First-principles data

| compound | symmetry | system | functional | remark | result |
|---|---|---|---|---|---|
| HfS$_2$Se$_2$Ta | P$\bar{3}$m1, no. 164 | - | rev-vdW-DF2 | - | density of states within about 0.4 eV of the Fermi level 0.340 states/eV per atom |
| HfNi$_2$Si$_2$ | P4/nmm, no. 129 | (100) surface, 5.5 Å thick | DFT (r2SCAN) | - | density of states within about 0.2 eV of the Fermi level 0.606 states/eV per atom |
| AuCsSeTe$_2$ | C2/c, no. 15 | (110) surface, 11.6 Å thick | hybrid DFT (HSE06) | - | mean distance to the nearest neighbour 2.812 Å; distance between the film's outermost nuclei 9.495 Å; shortest distance between two atoms 2.528 Å |
| AlNb$_2$Ru$_6$Ti$_3$ | Pmm2, no. 25 | neutral Ti vacancy (next to 1 Al, 1 Nb, 8 Ru and 4 Ti), 24-site supercell, all Δμ = 0 relative to the elemental phases | hybrid DFT (HSE06) | doubtful: it includes the strain energy of another functional's geometry | formation energy 3.92 eV |